A gain peak (mostly the antisymmetric deformation of CH3 bonded to C; the higher in wavenumber of 2 such) in the infrared difference spectrum (after less before, reacting groups only, field normal to the surface, 20 cm-1 line width) of the step Cu(acac)2 → Cu(acac)* + acac* on clean Ru(0001) (1.0 nm² per periodic cell) was studied in r²SCAN+rVV10 (remark: such values missed their lab check in r2SCAN+rVV10; the product may have lower forms), where its harm. freq. equals 1484 cm-1.
Si$_{\mathrm{C}}$-Sc$_{\mathrm{Si}}$ in 4H-silicon carbide (P6$_{3}$mc, hexagonal) (4H polytype, charge +3, on the Si site with 4 C at 1.88 to 1.89 Å and the C site with 4 Si at 1.89 Å, atom: Si with 4 C at 1.82 to 1.91 Å, 1 Sc at 2.30 Å and 3 Si at 2.40 to 2.44 Å, part of the defect) was studied in r²SCAN ΔSCF (remark: such values missed their lab check; the frozen core may make Si's shifts 10 to 20% too large), where its Si 2p binding energy minus its site-averaged value in the defect-free lattice equals 1.89 eV, its initial-state term of ΔE$_{B}$(Si 2p) (reference: mean over Si sites in the perfect lattice) equals 2.07 eV and its final-state relaxation contribution to the Si 2p BE shift from the perfect-lattice Si site average equals -0.18 eV.
the reaction cyclo[C(CHCH)CH(O)CHCHCH]* + O* → cyclo[C(CHC)CH(O)CHCHCH]* + OH* on Rh(100) was studied in harmonic transition-state theory on rev-vdW-DF2 (remark: this method missed its lab check on barriers), where its log10(k$_{f}$/s⁻¹) at 200 °C, per site at unit coverages equals 5.2, its log10(k$_{f}$/s⁻¹) at 300 °C, per site at unit coverages equals 6.5, its log10(k$_{f}$/s⁻¹) at 400 °C, per site at unit coverages equals 7.4 and its log10 of the reverse rate constant in s⁻¹ at 300 °C, per site at unit coverages equals 6.1.
Within r²SCAN molecular dynamics, the recoil ejection of TiO2 from the surface of TiN(100) after 1.4 per nm² N-to-2 O replacements on the bare surface (outward-normal kick to the whole TiO$_{2}$ group incl. shared ligands, 4 Ti-N and 4 O-Ti bonds to the surface, Ti 1.65 Å below the highest atom, 0.71 nm² cell, 0 K, one trajectory, 13.15 eV recoil) is found to have a strongest force attracting the TiO$_{2}$ species back towards the surface of 5.32 eV/Å, a height gain of the TiO$_{2}$ at peak restoring force of 0.960 Å, a polar emission angle of TiO$_{2}$ on clearing the surface of 29 degrees, an in-plane translational energy of TiO$_{2}$ on leaving the surface of 0.37 eV, an internal kinetic energy E$_{kin}$,int of TiO$_{2}$ on clearing the surface of 1.64 eV and a slab KE as the TiO$_{2}$ fragment clears the surface of 0.56 eV.
An O atom (bonded to 3 In and 1 Zn; 3.04 Å from the defect) at interstitial H (charge -1; as H on metal; nearest metals Zn at 1.8 Å, In at 1.8 Å, Zn at 3.2 Å, Ga at 3.4 Å and Ga at 3.7 Å) in amorphous phase of In-Ga-Zn-O with 4:1:1 cation stoichiometry was studied in HSE06 on r²SCAN geometries (remark: such values missed their lab check; a learned potential made the glass; usually not the lowest form at this charge; includes a lasting rearrangement of the glass), where its ¹⁷O quadrupolar coupling constant C_Q equals -3.71 MHz.
Within DD-RSH-CAM, a Co$_{\mathrm{Sc}}$ center in cubic scandia (Ia$\bar{3}$, cubic) (site 8a, first coordination shell 6 × O, average site–O distance 2.12 Å) (remark: a further charge may be stable; this method missed its lab check) is found to have a minimum stable charge q$_{min}$ of -1 e.
Within DFT-r2SCAN, iron diffusion along the CSL heterointerface of Cu(111) and β-phase Si$_{3}$N$_{4}$(0001) (lattices matched 9:1 by surface cells, in-plane rotation 0°, Si$_{3}$N$_{4}$ lattice strained to fit by -0.3% and -0.3%) (remark: this method missed its lab check; an idealized interface) is found to have an E$_{m}$ of the substitutional Fe–Cu vacancy pair along [$\bar{1}$01] of 1.34 eV and an E$_{m}$ of the substitutional Fe–Cu vacancy pair along [1$\bar{2}$1] of 1.34 eV.
Within r²SCAN+rVV10, a shorted capacitor of wurtzite Zn0.67Mg0.33O (0001) between Ru(0001) electrodes (8 cation planes thick, ordered alloy with zigzag chains of the rarer cation, hcp Ru strained to fit the film, abrupt single-domain model, planes counted from the interface that the polarization points away from) (remark: not checked against measurements) is found to have an out-of-plane polar cation–anion displacement δ$_{z}$ in cation plane 1 of 0.61 Å, an out-of-plane polar cation–anion displacement δ$_{z}$ in cation plane 2 of 0.63 Å, an out-of-plane polar cation–anion displacement δ$_{z}$ in cation plane 3 of 0.63 Å, an out-of-plane polar cation–anion displacement δ$_{z}$ in cation plane 4 of 0.63 Å, an out-of-plane polar cation–anion displacement δ$_{z}$ in cation plane 5 of 0.63 Å and an out-of-plane polar cation–anion displacement δ$_{z}$ in cation plane 6 of 0.63 Å.